Relaxed structures from a DFT study of rutile TiO2; (110) film strained 50% of the way to the lattice of RuO2

They can include metastable forms, forms that only their symmetry keeps from distorting, and reference structures, such as a clean host or a free molecule. Many lattices were held, and may come from another functional. Learned potentials proposed many of the starting structures, and made any amorphous part.

A crystal, started in the rutile structure (TiO2), relaxed in LDA while clamped as a (110) film:
{"group": "Cmm2", "cell": {"a": 6.351, "b": 6.382, "c": 2.998}, "sites": [["O", "4d", 0.1955, 0.5, 0.4962], ["O", "4e", 0, 0.1957, 0.9968], ["Ti", "2a", 0, 0, 0.5112], ["Ti", "2b", 0, 0.5, 0.004]]}
